Calculated properties

Task: estimate the HSE06 result for interstitial P in InAl3As4 (space group P-43m) (an ordered alloy).
Answer: nearest-neighbour distance dNN of P (neighbour: Al), charge +1 2.25 Å and nearest-neighbour distance dNN of P (neighbour: Al), charge -1 2.27 Å

Q: What does r²SCAN give for cleavage fracture on (110) planes in nickel monosilicide (NiSi) (space group Pnma, no. 62) (MnP prototype, lattice parameters ordered b < a < c) (remark: this method missed its lab check; leaves out plastic flow and lattice trapping)?
A: The Griffith fracture toughness K_Ic (min. over crack front orientations) is 0.94 MPa m^0.5 and the mode I critical stress intensity factor from the Griffith criterion, maximized over crack-front directions is 1.03 MPa m^0.5.